* Pt(111) with 8.4×10¹⁴ cm⁻² F adsorbed on the terrace, etch step *PtF3 + *F → PtF4(g) (the Pt is an adatom, and takes F from the terrace), simulation cell with a 1.07 nm² cross-section parallel to the surface: rev-vdW-DF2//r²SCAN+rVV10 (remark: not checked against measurements; a higher saddle may lie on the way; its electronic state is in doubt) barrier height 0.54 eV
* coordination of the HO2⁻ anion to [Cu(HO2)(H2O)4]⁺ in water to yield neutral [Cu(HO2)2(H2O)3] and release one H2O, ligand, in any protonation state: peroxide: ωB97M-V/C-PCM//B3LYP-D4 with no outer waters (remark: the same calculation in ωB97M-V/SMD missed its lab check) log10 of the association constant at 25 °C 17.5